At the r2SCAN+rVV10 level, the reaction Al* + 3 F* + CH3CN(g) → Al vacancy + AlF3(CH3CN)(g) at a top Al atom (originally bonded to 3 F and 3 O) on fluorinated α-Al2O3(0001) with 10.2 F/nm² (on a reconstructed surface, cell area 1.37 nm²) (remark: not checked against measurements; the surface has many rebuilt forms, and lower ones may exist) shows an overall energy of reaction per atom etched of 3.30 eV. According to ωB97M-V//r2SCAN+rVV10, the reaction Zr* + 4 F* + 3 CH3OH(g) → ZrF(OCH3)3(g) + 3 HF(g) at the added Zr atom (originally bonded to 6 F) on β-ZrF4(100) decorated with a single ZrF4 unit (surface unit cell of 1.54 nm²) (remark: r2SCAN+rVV10 missed its lab check on which materials etch) has an overall energy of reaction per atom etched of 3.33 eV. At the ωB97M-V//r2SCAN+rVV10 level, the etch reaction SnF4(s) + 2 PEt3(g) → SnF4(PEt3)2(g) of bulk SnF4 in I4/mmm (remark: only r2SCAN+rVV10 has a lab check's verdict) shows an overall energy of reaction per atom etched of -0.82 eV. According to HSE06-D3(BJ)//r2SCAN+rVV10, the etch reaction MnCl2(s) + 2 HCOOH(g) → Mn(HCOO)2(g) + 2 HCl(g) of MnCl2(s) in R-3m (remark: only r2SCAN+rVV10 has a lab check's verdict) has an overall energy of reaction per atom etched of 2.86 eV. At the r2SCAN+rVV10 level, the reaction Fe* + 2 Cl* + 2 CH4(g) → Fe vacancy + Fe(CH3)2(g) + 2 HCl(g) at a top Fe atom (originally bonded to 5 Cl) on (10-14)-oriented FeCl2 surface (surface unit cell of 1.50 nm²) (remark: this method missed its lab check on which materials etch; includes a rearrangement of the surface; the vacancy's form may be peculiar to r2SCAN+rVV10) shows an overall energy of reaction per atom etched of 6.68 eV. According to r2SCAN+rVV10, the etch reaction BaF2(s) + C2H6(g) → BaF(C2H5)(g) + HF(g) of bulk BaF2 in Fm-3m has an overall energy of reaction per atom etched of 6.97 eV. At the r2SCAN+rVV10 level, the reaction Ga* + 3 F* + 2 NH3(g) → Ga vacancy + GaF3(NH3)2(g) at a top Ga atom (originally bonded to 5 F) on amorphous-state GaF3 (surface unit cell of 1.39 nm²) (remark: not checked against measurements; one site of one small amorphous model) shows an overall energy of reaction per atom etched of 0.36 eV. According to HSE06-D3(BJ)//r2SCAN+rVV10, the etch reaction MgF2(s) + Hdmae(g) → MgF(dmae)(g) + HF(g) (dmae = 2-dimethylaminoethoxide) of MgF2(s) in P42/mnm (remark: only r2SCAN+rVV10 has a lab check's verdict) has an overall energy of reaction per atom etched of 4.04 eV.